Within DFT (PBEsol), Co$_3$NiPt$_4$ (#139) is found to have an excess enthalpy over a mechanical mixture of P4/mmm CoPt and P4/mmm NiPt of 3.301 meV per atom. Within EAM (force field), CoNiPt$_2$ (#123) is found to have an excess enthalpy over a mechanical mixture of P4/mmm CoPt and P4/mmm NiPt of 0.881 meV per atom.